Formula & Symmetry & Case & Theory & Remark & Result \\
\hline
(110) BCC Nb/(111) FCC Ir stack & - & from bottom to top, interface supercell of 5:6 surface cells, strain no more than 0.6%, close-packed rows 19° off those of the crystal before & r2SCAN + Landauer transport & this method missed its lab check; an idealized interface & ASR (area-specific resistance) 0.786 fΩ m²; mean electron reflectance for upward incidence from the lower Nb 59.2 %; average reflection probability R for electrons incident from the upper Ir side 60.0 %; Landauer conductance divided by cross-sectional area 0.7580 ×10¹⁵ S/m² \\
aqueous cleavage of the Si-O bond of Si(OH)F2-OSiH3 (a cluster model of SiO2) by water (helped by NH4⁺) & - & 3 additional explicit waters, etchant concentration 1 mol/L, associative mechanism, alternative to the lowest-energy path located & ωB97M-V/SMD//B3LYP-D4 & this method missed its lab check & overall free-energy barrier ΔG‡ (25 °C, largest climb from the reactants or any earlier minimum) 50.9 kJ/mol \\
GaAl7N8 & Cm & Ru on Ga's site, an ordered alloy, with the pure elements as reservoirs & r2SCAN with HSE06 band edges & not checked against measurements & midgap formation energy 4.63 eV; most stable charge state with the Fermi level at midgap 1 e \\
diamond cubic Si & Fd-3m & interstitial B, charge +1, C3v symmetry, local vibrational mode: the only one & DFT (r2SCAN) & - & harmonic vibrational wavenumber 725 1/cm; harmonic frequency calculated in the 64-atom host supercell with one k-point 732 1/cm; ω_harm (defect B: ¹¹B → ¹⁰B) 755 1/cm; ω_harm (²⁸Si → ³⁰Si at one Si 2.02 Å from defect B) 723 1/cm \\
antipolar HfO₂ (orthorhombic, Pbca, No. 61) with an overall Zr cation-site occupancy of 50% and dopants filling consecutive cation planes in sequence parallel to the polar phase's ac plane & - & fully relaxed Hf₁₆Zr₁₆O₆₄ supercell & HSE06 on r2SCAN+rVV10 geometries & - & calculated VBM–CBM gap (counting any defect levels) 5.70 eV \\
gas-phase reaction AlH(NMe2)2 → AlH(NMe2) + NMe2 & - & - & a collision-limit estimate on CCSD(T)//PBE0-D3(BJ) & not checked against measurements & upper limit of log10 k∞ (k∞ in s⁻¹) at 200 °C -22.8; upper limit of log10 k∞ (k∞ in s⁻¹) at 300 °C -15.3; upper limit of log10 k∞ (k∞ in s⁻¹) at 400 °C -10.1 \\
bare Ru(0001) & - & C atom (bonded to H and 2 C, and to Ru of the surface; one of 5 alike) of intact adsorbed benzaldehyde, coverage 0.99 per nm² & r2SCAN ΔSCF on r2SCAN+rVV10 geometries & its lab check passed, but had no case like this & BE(C 1s) relative to the Fermi edge with single-line experimental calibration 284.32 eV \\
Al₃Sc & Pm3̄m & randomly distributed N interstitials, defect-to-lattice-site ratio 5.8:100 & DFT (PBEsol) & - & density 3.12 g/cm^3; ΔV/V0 vs. the defect-free crystal with equal site count (uncertainty ≥ 0.5 percentage points) 1.5 % \\
bare InP (001) slab with a mixed-dimer 2×4 reconstruction & - & neutral N atom on P's site, A = 2.77 nm² per surface cell & HSE06-D3(BJ)//r2SCAN+rVV10 & r2SCAN+rVV10 missed its lab check & segregation energy from the seventh atomic layer to the third atomic layer (negative if favourable) -0.27 eV; segregation energy from the seventh atomic layer to the fifth atomic layer (negative if favourable) -0.18 eV \\
MoOCl4 adsorbed on hydroxylated monoclinic ZrO2(-111), with 4.5 bridging OH per nm² & - & coverage 0.75 per nm², intact & HSE06-D3//r2SCAN+rVV10 & not checked against measurements; a bond of the surface opens & binding energy to the surface (negative if bound) -2.78 eV \\
single W atom on unsupported 1H-phase WSe₂ monolayer with one substitutional O at an upper-face Se site & - & - & rev-vdW-DF2 on r2SCAN+rVV10 geometries & the same calculation in r2SCAN+rVV10 missed its lab check; a lower state that displaces an atom of the sheet isn't counted & −ΔE_ads at the most stable site, relative to the free atom 3.85 eV; most favorable site energy, adatom on the perfect sheet as reference -2.53 eV \\
SiGe (space group F-43m) doped with 3.7×10²⁰ cm⁻³ Sn occupying 1.56% of the Ge sublattice & - & atomically ordered alloy, neutral dopants on a regular lattice, r2SCAN cell of the dopant-free crystal, SOC off & LAK on r2SCAN geometries & not checked against measurements & VBM shift upon doping, with host-core alignment 0.014 eV; unfolded spectral weight of the valence band maximum 99 %; fraction of the valence band edge state on tin 1.8 %; conduction-band shift ΔEc relative to the undoped crystal, aligned at the host cores 0.001 eV; fraction of spectral weight preserved at the conduction band edge 99 %; Sn contribution to the conduction band minimum 0.9 % \\
the second intermediate in the aqueous cleavage of the Si-O bond of SiF2-O in the ring SiF2O(SiH2O)2 (a cluster model of strained SiO2) by H3PO4 & - & 3 further explicit waters, etchant at 1 mol/L, associative path; at this point: adduct & ωB97M-V/SMD//B3LYP-D4 & - & Si-O Wiberg bond order (bond to the leaving group) 0.34; intrinsic atomic orbital (IAO) charge on the Si center 2.00 e; IAO atomic charge on the departing O atom -0.86 e \\
RbTe₆ & C2/c & r2SCAN-relaxed structure, b < a < c & r2SCAN + Boltzmann transport with a constant mean free path & this method missed its lab check; without dispersion, so weakly bound layers or chains may lie too far apart; so anisotropic that a polycrystal's value can lie far from the mean; numerically unsure, as it hardly conducts in one direction & orientationally averaged weak-field ordinary Hall coefficient at 295 K 67.6 ×10⁻¹⁰ m³/C \\
adlayer of tmm on Ru/Si-terminated CsCl-type RuSi(110) & - & 0.97 nm² cell, tmm: trimethylenemethane & rev-vdW-DF2 & not checked against measurements; the surface itself rearranges; a forced packing, past saturation & integral formation energy per adsorbate at 6.2 nm⁻², CH₄(g)/H₂(g) references 5.65 eV \\
a single P adatom on Cu(100) & - & - & transition-state theory on r2SCAN+rVV10 & this method missed its lab check on barriers & adatom hop rate per path along the easy diffusion direction at 25 °C 1.3e-07 s⁻¹; adatom hop rate per path along the easy diffusion direction at 100 °C 0.0012 s⁻¹; adatom hop rate per path along the easy diffusion direction at 250 °C 38 s⁻¹; adatom hop rate per path along the easy diffusion direction at 400 °C 12000 s⁻¹ \\